Calculated properties

* Co3NiAl4 [P3m1, no. 156]: PBEsol+DMFT largest lasting moment of a d shell in the paramagnet 0.616 μB, largest instantaneous moment of a d shell 1.545 μB, mass enhancement of the quasiparticles 1.869
* Co4Pt3Ni [Immm, no. 71]: PBEsol+DMFT largest lasting moment of a d shell in the paramagnet 1.297 μB, largest instantaneous moment of a d shell 1.803 μB, mass enhancement of the quasiparticles 2.803
* InMnVF6 [P312, no. 149]: PBEsol+DMFT largest lasting moment of a d shell in the paramagnet 4.913 μB, largest instantaneous moment of a d shell 4.921 μB
* Sr4Ni3P [Pmm2, no. 25]: PBEsol+DMFT largest lasting moment of a d shell in the paramagnet 0.114 μB, largest instantaneous moment of a d shell 0.915 μB, mass enhancement of the quasiparticles 1.301
* CsCl-type iron monoaluminide: PBEsol+DMFT largest lasting moment of a d shell in the paramagnet 0.572 μB, largest instantaneous moment of a d shell 1.729 μB, mass enhancement of the quasiparticles 1.708
* Fe3SnTe2 [P63/mmc]: PBEsol+DMFT largest lasting moment of a d shell in the paramagnet 2.317 μB, largest instantaneous moment of a d shell 2.607 μB
* Ni2PtMn [Pmmm, no. 47]: PBEsol+DMFT largest lasting moment of a d shell in the paramagnet 3.453 μB, largest instantaneous moment of a d shell 3.635 μB
* Ni7Ag [Fmm2, no. 42]: PBEsol+DMFT largest lasting moment of a d shell in the paramagnet 0.378 μB, largest instantaneous moment of a d shell 1.034 μB, mass enhancement of the quasiparticles 2.497
* Mn3Cu2Cd3 [Immm, no. 71]: PBEsol+DMFT largest lasting moment of a d shell in the paramagnet 3.709 μB, largest instantaneous moment of a d shell 3.795 μB
* NiGaF5 [Immm, no. 71], on the lattice of ZnGaF5: PBEsol+DMFT largest lasting moment of a d shell in the paramagnet 1.947 μB, largest instantaneous moment of a d shell 1.960 μB
* PtNiAl2 [Fm-3m]: PBEsol+DMFT largest lasting moment of a d shell in the paramagnet 0.052 μB, largest instantaneous moment of a d shell 0.924 μB, mass enhancement of the quasiparticles 1.126
* Ti5VSn2O2 [Amm2], at 6 GPa: PBEsol+DMFT largest lasting moment of a d shell in the paramagnet 0.464 μB, largest instantaneous moment of a d shell 1.956 μB, mass enhancement of the quasiparticles 1.332
* HfMnCoPt [Pmmm], -1% biaxial strain in the (001) plane: PBEsol+DMFT largest lasting moment of a d shell in the paramagnet 3.189 μB, largest instantaneous moment of a d shell 3.414 μB
* PdCo2AsTe [P21/m, no. 11]: PBEsol+DMFT largest lasting moment of a d shell in the paramagnet 0.144 μB, largest instantaneous moment of a d shell 1.418 μB, mass enhancement of the quasiparticles 1.339
* LaCrCl2F4 [I4/mmm, no. 139], -1% biaxial strain in the (001) plane: PBEsol+DMFT largest lasting moment of a d shell in the paramagnet 2.948 μB, largest instantaneous moment of a d shell 3.058 μB
* MgCuZn2Se4 [I-42m, no. 121], +2% uniaxial strain along [100]: PBEsol+DMFT largest lasting moment of a d shell in the paramagnet 0.048 μB, largest instantaneous moment of a d shell 0.414 μB, mass enhancement of the quasiparticles 1.016
* NbIrGa5 [P4/mmm, no. 123], at 15 GPa: PBEsol+DMFT largest lasting moment of a d shell in the paramagnet 0.191 μB, largest instantaneous moment of a d shell 1.732 μB, mass enhancement of the quasiparticles 1.080
* NbCo3Si2 [P4/mmm, no. 123], on the lattice of NbCo3Al2: PBEsol+DMFT largest lasting moment of a d shell in the paramagnet 0.248 μB, largest instantaneous moment of a d shell 1.732 μB, mass enhancement of the quasiparticles 1.481
* RuCoSi [P4/nmm, no. 129], -3% biaxial strain in the (001) plane: PBEsol+DMFT largest lasting moment of a d shell in the paramagnet 0.290 μB, largest instantaneous moment of a d shell 1.477 μB, mass enhancement of the quasiparticles 1.465
* Rb4ZrTiAs4 [I222, no. 23]: PBEsol+DMFT largest lasting moment of a d shell in the paramagnet 0.000 μB, largest instantaneous moment of a d shell 1.536 μB
* RhCo7 [P-6m2], -1.2% biaxial strain in the (11-20) plane: PBEsol+DMFT largest lasting moment of a d shell in the paramagnet 0.827 μB, largest instantaneous moment of a d shell 1.636 μB, mass enhancement of the quasiparticles 2.099
* LiCa2CuO4 [P4/mmm]: PBEsol+DMFT largest lasting moment of a d shell in the paramagnet 0.000 μB, largest instantaneous moment of a d shell 0.810 μB
* Co2Ag2CuRh [C2/m, no. 12]: PBEsol+DMFT largest lasting moment of a d shell in the paramagnet 1.542 μB, largest instantaneous moment of a d shell 1.842 μB, mass enhancement of the quasiparticles 3.642
* NbCo6Ti5 [Cmmm, no. 65]: PBEsol+DMFT largest lasting moment of a d shell in the paramagnet 0.496 μB, largest instantaneous moment of a d shell 1.763 μB, mass enhancement of the quasiparticles 1.661